Simulation summary

DFT (r2SCAN) run on triclinic K2AgS8O26 (P-1) finished: number of electrons in occupied 3p states per K atom = 6.0, occupied K 3p band centre relative to the VBM = -10.86 eV, number of electrons in occupied 4d states per Ag atom = 9.4, occupied Ag 4d band centre relative to the VBM = -2.71 eV, number of electrons in occupied 3p states per S atom = 1.3, occupied S 3p band centre relative to the VBM = -6.73 eV
r²SCAN+U run on trigonal LiSrPuCl6 (P-31c) finished: number of electrons in occupied 6d states per Pu atom = 1.8, number of electrons in occupied 5f states per Pu atom = 5.2, occupied Pu 5f band centre relative to the VBM = -0.55 eV, number of electrons in occupied 3p states per Cl atom = 5.6, occupied Cl 3p band centre relative to the VBM = -2.74 eV
DFT (r2SCAN) run on orthorhombic PaCo5P2 (Immm) finished: number of electrons in occupied 6d states per Pa atom = 3.4, occupied Pa 6d band centre relative to EF = -3.55 eV, number of electrons in occupied 5f states per Pa atom = 1.7, occupied Pa 5f band centre relative to EF = -1.59 eV, number of electrons in occupied 3d states per Co atom = 7.9, occupied Co 3d band centre relative to EF = -2.11 eV
DFT (r2SCAN) run on monoclinic Hf2TiNi4As4 (Pm) finished: number of electrons in occupied 4s states per As atom = 1.5, occupied As 4s band centre relative to EF = -12.41 eV, number of electrons in occupied 4p states per As atom = 3.8, occupied As 4p band centre relative to EF = -4.61 eV
DFT (r2SCAN) run on ScZr3Sb2 (I4mm) finished: number of electrons in occupied 3d states per Sc atom = 1.9, occupied Sc 3d band centre relative to EF = -1.66 eV, number of electrons in occupied 4d states per Zr atom = 3.2, occupied Zr 4d band centre relative to EF = -1.66 eV, number of electrons in occupied 5s states per Sb atom = 1.5, occupied Sb 5s band centre relative to EF = -10.18 eV
DFT (r2SCAN) run on rhombohedral Hf2ZnC (R3m) finished: number of electrons in occupied 5d states per Hf atom = 3.0, occupied Hf 5d band centre relative to EF = -2.48 eV, number of electrons in occupied 3d states per Zn atom = 9.9, occupied Zn 3d band centre relative to EF = -6.88 eV, number of electrons in occupied 2p states per C atom = 3.3, occupied C 2p band centre relative to EF = -3.45 eV
r²SCAN+rVV10 run on triclinic C8H15N5O8 (P-1) finished: number of electrons in occupied 2p states per C atom = 2.2, occupied C 2p band centre relative to the VBM = -5.79 eV, number of electrons in occupied 1s states per H atom = 0.5, occupied H 1s band centre relative to the VBM = -6.78 eV, number of electrons in occupied 2p states per O atom = 4.7, occupied O 2p band centre relative to the VBM = -3.19 eV
r²SCAN+rVV10 run on triclinic C12H10Dy2O16 (P-1) finished: number of electrons in occupied 2p states per O atom = 4.8, occupied O 2p band centre relative to the VBM = -3.34 eV
r²SCAN+rVV10 run on orthorhombic AgSn3Se4 (Cmmm) finished: number of electrons in occupied 4d states per Ag atom = 9.8, occupied Ag 4d band centre relative to EF = -3.94 eV, number of electrons in occupied 5s states per Sn atom = 1.8, occupied Sn 5s band centre relative to EF = -6.20 eV, number of electrons in occupied 5p states per Sn atom = 1.8, number of electrons in occupied 4p states per Se atom = 4.5
DFT (r2SCAN) run on tetragonal Nb2VAuN (P4/mmm) finished: number of electrons in occupied 2p states per N atom = 4.1, occupied N 2p band centre relative to EF = -6.14 eV
DFT (r2SCAN) run on tetragonal La2RuZnC (P4/mmm) finished: number of electrons in occupied 5d states per La atom = 2.3, occupied La 5d band centre relative to EF = -2.05 eV, number of electrons in occupied 4f states per La atom = 0.2, occupied La 4f band centre relative to EF = -1.64 eV, number of electrons in occupied 4d states per Ru atom = 7.1, occupied Ru 4d band centre relative to EF = -2.25 eV
r²SCAN+rVV10 run on triclinic C18H28N4O8 (P-1) finished: number of electrons in occupied 2p states per C atom = 2.6, occupied C 2p band centre relative to the VBM = -4.65 eV, number of electrons in occupied 1s states per H atom = 0.6, occupied H 1s band centre relative to the VBM = -5.26 eV, number of electrons in occupied 2p states per O atom = 4.7, occupied O 2p band centre relative to the VBM = -2.91 eV
DFT (r2SCAN) run on orthorhombic BaAuSn (Imm2) finished: number of electrons in occupied 5p states per Ba atom = 6.0, occupied Ba 5p band centre relative to EF = -14.19 eV, number of electrons in occupied 5d states per Au atom = 9.8, occupied Au 5d band centre relative to EF = -4.76 eV, number of electrons in occupied 5s states per Sn atom = 1.7, occupied Sn 5s band centre relative to EF = -7.53 eV
r²SCAN+U run on trigonal Ba3Fe2RhO9 (P-3m1) finished: number of electrons in occupied 2p states per O atom = 5.1, occupied O 2p band centre relative to the VBM = -2.03 eV
DFT (r2SCAN) run on willemite (Zn2SiO4) finished: number of electrons in occupied 3d states per Zn atom = 9.9, occupied Zn 3d band centre relative to the VBM = -3.94 eV, number of electrons in occupied 3p states per Si atom = 0.9, occupied Si 3p band centre relative to the VBM = -4.27 eV, number of electrons in occupied 2p states per O atom = 5.3, occupied O 2p band centre relative to the VBM = -2.85 eV
DFT (r2SCAN) run on orthorhombic Cu4In3Sn (Pmm2) finished: number of electrons in occupied 5s states per Sn atom = 1.6, occupied Sn 5s band centre relative to EF = -7.01 eV, number of electrons in occupied 5p states per Sn atom = 2.8, occupied Sn 5p band centre relative to EF = -3.55 eV
r²SCAN+rVV10 run on monoclinic Cs2Ce2PaSe6 (C2/m) finished: number of electrons in occupied 5f states per Pa atom = 1.8, occupied Pa 5f band centre relative to the VBM = -1.02 eV, number of electrons in occupied 4p states per Se atom = 4.7, occupied Se 4p band centre relative to the VBM = -2.89 eV
r²SCAN+U run on cubic K2AgCuF6 (Fm-3m) finished: number of electrons in occupied 2p states per F atom = 5.7, occupied F 2p band centre relative to the VBM = -3.69 eV
DFT (r2SCAN) run on Pt7SnGe2 (I4/mmm) finished: number of electrons in occupied 5d states per Pt atom = 9.0, occupied Pt 5d band centre relative to EF = -3.58 eV, number of electrons in occupied 5s states per Sn atom = 1.4, occupied Sn 5s band centre relative to EF = -8.55 eV, number of electrons in occupied 5p states per Sn atom = 2.5, occupied Sn 5p band centre relative to EF = -5.19 eV
r²SCAN+rVV10 run on monoclinic RbHg3Cl7 (C2/m) finished: number of electrons in occupied 4p states per Rb atom = 6.0, occupied Rb 4p band centre relative to the VBM = -8.82 eV, number of electrons in occupied 5d states per Hg atom = 9.9, occupied Hg 5d band centre relative to the VBM = -5.43 eV, number of electrons in occupied 3p states per Cl atom = 5.6, occupied Cl 3p band centre relative to the VBM = -1.69 eV
r²SCAN+rVV10 run on orthorhombic C2H6MgO6 (Pbca) finished: number of electrons in occupied 1s states per H atom = 0.5, occupied H 1s band centre relative to the VBM = -5.81 eV, number of electrons in occupied 2p states per C atom = 1.9, occupied C 2p band centre relative to the VBM = -5.47 eV, number of electrons in occupied 2p states per O atom = 4.9, occupied O 2p band centre relative to the VBM = -2.94 eV
DFT (r2SCAN) run on monoclinic Na3LiPb2O6 (C2/m) finished: number of electrons in occupied 6s states per Pb atom = 0.9, occupied Pb 6s band centre relative to the VBM = -6.29 eV, number of electrons in occupied 6p states per Pb atom = 0.9, occupied Pb 6p band centre relative to the VBM = -2.71 eV, number of electrons in occupied 2p states per O atom = 5.0, occupied O 2p band centre relative to the VBM = -1.25 eV
DFT (r2SCAN) run on orthorhombic Ni5Pt6Zn (Immm) finished: number of electrons in occupied 3d states per Ni atom = 8.7, occupied Ni 3d band centre relative to EF = -2.05 eV, number of electrons in occupied 5d states per Pt atom = 9.1, occupied Pt 5d band centre relative to EF = -3.63 eV, number of electrons in occupied 3d states per Zn atom = 10, occupied Zn 3d band centre relative to EF = -7.30 eV
r²SCAN+rVV10 run on monoclinic Sb2XeF12 (P21) finished: number of electrons in occupied 5s states per Sb atom = 0.6, occupied Sb 5s band centre relative to the VBM = -7.56 eV, number of electrons in occupied 5p states per Sb atom = 0.8, occupied Sb 5p band centre relative to the VBM = -4.18 eV, number of electrons in occupied 5p states per Xe atom = 4.6, occupied Xe 5p band centre relative to the VBM = -1.53 eV
r²SCAN+rVV10 run on Tl2Bi8S13 (C2/m) finished: number of electrons in occupied 3p states per S atom = 4.7, occupied S 3p band centre relative to the VBM = -2.29 eV
r²SCAN+rVV10 run on triclinic Y6AuBr10 (P-1) finished: number of electrons in occupied 4d states per Y atom = 1.9, occupied Y 4d band centre relative to EF = -3.72 eV, number of electrons in occupied 5d states per Au atom = 9.3, occupied Au 5d band centre relative to EF = -6.05 eV, number of electrons in occupied 4p states per Br atom = 5.4, occupied Br 4p band centre relative to EF = -5.89 eV
DFT (r2SCAN) run on Ti6C3ON2 (C2/m) finished: number of electrons in occupied 3d states per Ti atom = 2.6, occupied Ti 3d band centre relative to EF = -3.82 eV, number of electrons in occupied 2p states per C atom = 3.4, occupied C 2p band centre relative to EF = -3.85 eV, number of electrons in occupied 2p states per O atom = 5.0, occupied O 2p band centre relative to EF = -6.63 eV
r²SCAN+rVV10 run on monoclinic BeSn2Br6 (C2/c) finished: number of electrons in occupied 5s states per Sn atom = 1.9, occupied Sn 5s band centre relative to the VBM = -4.76 eV, number of electrons in occupied 5p states per Sn atom = 1.5, number of electrons in occupied 4p states per Br atom = 5.3, occupied Br 4p band centre relative to the VBM = -1.91 eV
DFT (r2SCAN) run on orthorhombic Ti4Nb4Al (Fmmm) finished: number of electrons in occupied 3d states per Ti atom = 2.8, occupied Ti 3d band centre relative to EF = -1.29 eV, number of electrons in occupied 4d states per Nb atom = 4.4, occupied Nb 4d band centre relative to EF = -1.67 eV, number of electrons in occupied 3p states per Al atom = 2.6, occupied Al 3p band centre relative to EF = -2.44 eV
r²SCAN+U run on trigonal BiNiV2O8 (P-3m1) finished: number of electrons in occupied 3d states per V atom = 2.9, occupied V 3d band centre relative to the VBM = -3.50 eV, number of electrons in occupied 2p states per O atom = 4.8, occupied O 2p band centre relative to the VBM = -2.78 eV
DFT (r2SCAN) run on cubic ScWMn4 (F-43m) finished: number of electrons in occupied 3d states per Sc atom = 1.9, occupied Sc 3d band centre relative to EF = -1.94 eV, number of electrons in occupied 5d states per W atom = 5.3, occupied W 5d band centre relative to EF = -1.72 eV, number of electrons in occupied 3d states per Mn atom = 5.7, occupied Mn 3d band centre relative to EF = -2.83 eV
r²SCAN+rVV10 run on monoclinic Hg3GeTe2F6 (C2/m) finished: number of electrons in occupied 5s states per Te atom = 1.9, occupied Te 5s band centre relative to the VBM = -10.33 eV, number of electrons in occupied 5p states per Te atom = 4.4, occupied Te 5p band centre relative to the VBM = -1.60 eV, number of electrons in occupied 2p states per F atom = 5.7, occupied F 2p band centre relative to the VBM = -3.09 eV